DFT results

PBEsol run on TaVCN (P3m1), +3% biaxial strain in the (10-10) plane finished: mean density of states in a window of roughly ±0.2 eV centred on E_F = 0.712 states/eV per atom, average Fermi velocity = 2.705 10⁵ m/s, energy difference ΔE with respect to the unstrained lattice = 37.44 meV atom⁻¹, average in-plane stress (tensile positive) = 19.37 GPa